Computed values

Task: estimate the BEEF-vdW on rev-vdW-DF2 geometries result for an ordered monolayer of the carboxylic acid C12H22O2 (R-COOH → RCOO* + H*, R = undec-10-enyl, H* on a surface anion) on clean (-111) surface of monoclinic HfO2 (2-molecule cell, 4.58 molecules/nm²) (remark: this kind of calculation missed its lab check; such changes were mostly too negative).
Answer: Φ_coated − Φ_uncoated (step in E_vac at zero band bending) -1.12 eV

Q: What does optB88-vdW on rev-vdW-DF2 geometries give for an ordered monolayer of the thiol C2H6S (R-SH → RS* + H*, R = ethyl, H* on a surface anion) on bare α-Al2O3(0001) (2.56 molecules per nm², 1 per cell) (remark: this kind of calculation missed its lab check; such changes were mostly too negative)?
A: The Φ_coated − Φ_uncoated (step in E_vac at zero band bending) is 1.28 eV.

Q: What does BEEF-vdW on rev-vdW-DF2 geometries give for an ordered monolayer of the carboxylic acid C7H6O2 (R-COOH → RCOO* + ½ H2, R = phenyl) on (100) face of bare copper (2-molecule cell, 3.94 molecules/nm²) (remark: this kind of calculation missed its lab check; such changes were mostly too negative)?
A: The ΔΦ is -0.94 eV.

Q: What does r2SCAN+rVV10 on rev-vdW-DF2 geometries give for an ordered monolayer of the phosphonic acid C4H11O3P (R-PO(OH)2 → RPO3H* + ½ H2, R = butyl) on bare W(110) (4.72 molecules per nm², 1 per cell) (remark: this kind of calculation missed its lab check; such changes were mostly too negative)?
A: The ΔΦ is -3.26 eV.

Task: estimate the rev-vdW-DF2 result for an ordered monolayer of the carboxylic acid C12H24O3 (R-COOH → RCOO* + ½ H2, R = 11-hydroxyundecyl) on (0001) face of bare ruthenium (1-molecule cell, 3.97 molecules/nm²) (remark: this kind of calculation missed its lab check; such changes were mostly too negative).
Answer: ΔΦ -2.68 eV

Task: estimate the rev-vdW-DF2 result for an ordered monolayer of the silanetriol C8H20O3Si (O-H* + R-Si(OH)3 → O-Si(OH)2R* + H2O, R = octyl) on β-Si3N4(0001) surface with 6.0 OH/nm² and 6.0 NH/nm² (2-molecule cell, 4 molecules/nm²) (remark: this kind of calculation missed its lab check; such changes were mostly too negative; the silanes aren't cross-linked).
Answer: Φ_coated − Φ_uncoated (step in E_vac at zero band bending) -1.54 eV

Task: estimate the BEEF-vdW on rev-vdW-DF2 geometries result for an ordered monolayer of the phosphonic acid C10H6F17O3P (R-PO(OH)2 → RPO3* + H2, R = 1H,1H,2H,2H-perfluorodecyl) on bare Mo(110) (3.58 molecules per nm², 1 per cell) (remark: this kind of calculation missed its lab check; such changes were mostly too negative).
Answer: ΔΦ 0.10 eV

Task: estimate the optB88-vdW on rev-vdW-DF2 geometries result for an ordered monolayer of the thiol C12H23F3S (R-SH → RS* + H*, R = 12,12,12-trifluorododecyl, H* on a surface anion) on bare (101) surface of anatase TiO2 (3-molecule cell, 3.88 molecules/nm²) (remark: this kind of calculation missed its lab check; such changes were mostly too negative; protons moved, so the layer isn't quite the equation's product).
Answer: Φ_coated − Φ_uncoated (step in E_vac at zero band bending) 0.28 eV

Task: estimate the BEEF-vdW on rev-vdW-DF2 geometries result for an ordered monolayer of the silanetriol C11H24O3Si (O-H* + R-Si(OH)3 → O-Si(OH)2R* + H2O, R = undec-10-enyl) on α-quartz SiO2(0001) surface with a geminal silanol density of 9.7 nm⁻² (2-molecule cell, 3.25 molecules/nm²) (remark: this kind of calculation missed its lab check; such changes were mostly too negative; the silanes aren't cross-linked; includes a rearrangement of the surface).
Answer: Φ_coated − Φ_uncoated (step in E_vac at zero band bending) -0.55 eV

Q: What does BEEF-vdW on rev-vdW-DF2 geometries give for an ordered monolayer of the thiol C2H6S (R-SH → RS* + ½ H2, R = ethyl) on (111) face of bare gold (2-molecule cell, 3.92 molecules/nm²) (remark: this kind of calculation missed its lab check; without the metal adatoms that real thiolates bind; such changes were mostly too negative; without the herringbone reconstruction)?
A: The ΔΦ is -1.17 eV.

Task: estimate the BEEF-vdW on rev-vdW-DF2 geometries result for an ordered monolayer of the thiol C18H38S (R-SH → RS* + ½ H2, R = octadecyl) on uncoated TiN(100) substrate (2-molecule cell, 3.2 molecules/nm²) (remark: this kind of calculation missed its lab check; such changes were mostly too negative).
Answer: ΔΦ 0.78 eV

Q: What does r2SCAN+rVV10 on rev-vdW-DF2 geometries give for an ordered monolayer of the amine C4H11N (R-NH2 → RNH2*, R = butyl) on clean (001) surface of monoclinic WO3 (1-molecule cell, 1.84 molecules/nm²) (remark: this kind of calculation missed its lab check; such changes were mostly too negative)?
A: The Φ_coated − Φ_uncoated (step in E_vac at zero band bending) is -1.34 eV.